DFT results

When a C atom (in C9H17N2O3Zr; bonded to H, 2 C and Zr; one of 5 alike) of the adsorbed product of the step O-Zr(C5H5)(NMe2)2* + O3 → O-Zr(C5H5)(NMe2)(NMeCH2-OOOH)* (earlier: ZrCp(NMe2)3 binds at O-H and loses NMe2 as HNMe2) on hydroxylated m-ZrO2(-111) slab with 4.5 bridge-bonded OH per nm² of surface (coverage 0.75 per nm²) is calculated with r2SCAN on r2SCAN+rVV10 geometries (remark: the product may have lower forms), the ground-state partial charge on C from Bader analysis is -0.17 e, the Bader atomic charge q(C) in the core-hole final state, hole charge counted is -1.29 e, the number of electrons gained by the adsorbate on core-hole formation from Bader analysis, which overestimates the charge transfer is 0.20 and the peak-to-peak variation of the initial-state carbon 1s shift among like atoms is 0.17 eV.
When a C atom (bonded to 3 H and Al; one of 2 alike) of intact adsorbed AlMe2Cl on bare monoclinic HfO2(001) (coverage 0.95 per nm²) is calculated with r2SCAN on r2SCAN+rVV10 geometries (remark: the surface is metastable, as it has a lower form; a bond of the surface opens), the ground-state partial charge on C from Bader analysis is -0.75 e, the Bader atomic charge q(C) in the core-hole final state, hole charge counted is -1.41 e, the number of electrons gained by the adsorbate on core-hole formation from Bader analysis, which overestimates the charge transfer is 0.11 and the peak-to-peak variation of the initial-state carbon 1s shift among like atoms is 0.12 eV.
When a C atom (in a molecule with no bond to the surface; bonded to 3 H and C) of intact adsorbed Pt(MeCp)Me3 on hydroxylated (0001) surface of α-Al2O3 with a bridging OH density of 15.3 nm⁻² (coverage 0.73 per nm²) is calculated with r2SCAN on r2SCAN+rVV10 geometries, the ground-state partial charge on C from Bader analysis is 0.05 e, the Bader atomic charge q(C) in the core-hole final state, hole charge counted is -1.13 e and the number of electrons gained by the adsorbate on core-hole formation from Bader analysis, which overestimates the charge transfer is 0.05.
When a C atom (in C4F3; bonded to 2 C, and to La of the surface) of reacted hexafluorobutadiene (split into 3 × F (on La) and C4F3 (on La and O)) on unfunctionalized (0001) face of hexagonal La2O3 (coverage 0.83 per nm²) is calculated with r2SCAN on r2SCAN+rVV10 geometries (remark: other products may be lower; a little less sure, as it converged slowly), the Bader atomic charge q(C) in the core-hole final state, hole charge counted is -1.29 e and the number of electrons gained by the adsorbate on core-hole formation from Bader analysis, which overestimates the charge transfer is 0.36.
We ran r2SCAN on r2SCAN+rVV10 geometries on a C atom (in a molecule with no bond to the surface; bonded to H and 2 C; one of 6 alike) of intact adsorbed benzene on bare Cu(111) (coverage 1.14 per nm²) and found that its ground-state partial charge on C from Bader analysis is -0.10 e and its peak-to-peak variation of the initial-state carbon 1s shift among like atoms is 0.10 eV.
When a C atom (in C12H33HfN4, which has no bond to the surface; bonded to 2 H, N and C; C-N 1.50 Å, C-C 1.51 Å; one of 3 alike) of reacted Hf(NEtMe)4 (turned into C12H33HfN4 (with H from the slab, with no bond to the surface)) on (0001) surface of ruthenium with every fcc hollow occupied by one hydrogen atom (coverage 0.63 per nm²) is calculated with r2SCAN on r2SCAN+rVV10 geometries (remark: other products may be lower; the hole is probably overscreened in this small cell), the Bader atomic charge q(C) in the core-hole final state, hole charge counted is -0.78 e and the number of electrons gained by the adsorbate on core-hole formation from Bader analysis, which overestimates the charge transfer is 0.30.
When Be on Si's site next to Cl on C's site in 4H-SiC (P63mc) (4H polytype, charge +1, on the C site with 4 Si at 1.89 Å and the Si site with 4 C at 1.89 to 1.90 Å) is calculated with r²SCAN, the mean Bader charge on 2 C atoms at 2.2 Å from the defect centre is -2.76 e, the q_Bader(C) for one atom 2.3 Å from the defect center is -2.76 e, the mean Bader charge on 2 Si atoms at 2.8 Å from the defect centre is 2.71 e, the q_Bader(Si) for one atom 2.9 Å from the defect center is 2.72 e, the mean Bader charge on 4 Si atoms at 3.1 Å from the defect centre is 2.74 e and the mean Bader charge on 2 C atoms at 3.3 Å from the defect centre is -2.73 e.
When a C atom (in CH3O2; bonded to 2 H and 2 O) of reacted HCOOH (turned into CH3O2 (with H from the slab, on Si)) on Si(110), with one H on each top Si atom (coverage 0.80 per nm²) is calculated with r2SCAN on r2SCAN+rVV10 geometries (remark: other products may be lower), the ground-state partial charge on C from Bader analysis is 1.12 e, the Bader atomic charge q(C) in the core-hole final state, hole charge counted is -0.05 e and the number of electrons gained by the adsorbate on core-hole formation from Bader analysis, which overestimates the charge transfer is 0.18.